Simulation summary

## TmMo2SbO9 [C2/c]
r2SCAN meta-GGA results
number of electrons in occupied 5d states per Tm atom: 1.1
thulium 5d band centre (filled states only, valence band top at zero): -3.51 eV
number of electrons in occupied 4d states per Mo atom: 3.4
molybdenum 4d band centre (filled states only, valence band top at zero): -4.30 eV
number of electrons in occupied 5s states per Sb atom: 1.5
antimony 5s band centre (filled states only, valence band top at zero): -5.58 eV

## Bi6O8S [R-3, #148]
r2SCAN shifted to the HSE06 gap results
direct optical absorption onset E_onset at 1 μm⁻¹: 3.29 eV
theoretical absorption onset energy minus bandgap: 0.39 eV
direct optical absorption onset E_onset at 10 μm⁻¹: 3.49 eV
α_dir(589 nm): 0.00 per μm
theoretical maximum power conversion efficiency of a 0.5 μm thick solar cell from direct absorption: 2.2 %

## GeSi2P4 [P-42m, #111]
r2SCAN meta-GGA results
B/G ratio: 1.31
longitudinal sound velocity: 6.89 km s⁻¹
shear wave velocity: 4.24 km s⁻¹
average sound velocity: 4.67 km s⁻¹
Debye temperature θD: 519 K
lower limit of lattice thermal conductivity: 1.2 W/mK

## Rb4IO5 [I4, #79]
r2SCAN meta-GGA results
in-plane (ab) hole effective mass: 42 m_0
hole mass parallel to the c-axis: 14 m_0